Computed values

Q: What does DFT (r2SCAN) give for ordered W0.75Mo0.25O3 (space group #47) (-1.6% biaxial strain in the (010) plane)?
A: The d_max from W to its first coordination shell is 1.902 Å and the relative change in the (010) interplanar spacing is 1.254 %.

Q: What does DFT (r2SCAN) give for intermetallic TaW7 (space group #12) (-1.6% uniaxial strain along [100])?
A: The d_max from W to its first coordination shell is 2.779 Å and the mean transverse strain ε_trans is 0.498 %.

Task: estimate the DFT (r2SCAN) result for W2Mo2NbCrC6 (space group #8) (-1.2% biaxial strain in the (001) plane).
Answer: d_max from W to its first coordination shell 2.181 Å and relative change in the (001) interplanar spacing 0.839 %

Q: What does DFT (r2SCAN) give for intermetallic WMoRuCu (space group #25) (at 7.5 GPa)?
A: The d_max from W to its first coordination shell is 2.734 Å and the dilatation ΔV/V is -2.565 %.

Task: estimate the r²SCAN+D3(BJ) result for ordered WTe1.75S0.25 (space group #6) (-1.5% biaxial strain in the (001) plane).
Answer: d_max from W to its first coordination shell 2.867 Å and relative change in the (001) interplanar spacing 1.299 %

Q: What does DFT (r2SCAN) give for Ta2W3N5 (tantalum tungsten nitride) (space group #38) (at 2.5 GPa)?
A: The d_max from W to its first coordination shell is 2.216 Å and the dilatation ΔV/V is -0.648 %.

Task: estimate the DFT (r2SCAN) result for WNi2Si3 (tungsten nickel silicide) (space group #26).
Answer: d_max from W to its first coordination shell 2.859 Å

Task: estimate the DFT (r2SCAN) result for WMoP2Sb2 (space group #8) (-1.2% biaxial strain in the (001) plane).
Answer: d_max from W to its first coordination shell 2.781 Å and relative change in the (001) interplanar spacing 0.915 %